Crystal; Space group; Case; Functional; Result
In3AlN4; Pc; +1% biaxial strain in the (001) plane; r2SCAN meta-GGA; "longest distance from In to its first shell of neighbours 2.236 Å; strain normal to the (001) plane -0.819 %"
cubic Zr4Co7Ge6 (zirconium cobalt germanide); Im-3m; -0.5% strain applied along the [001] axis; DFT-LDA; density of states within about 0.4 eV of the Fermi level 0.554 states/eV per atom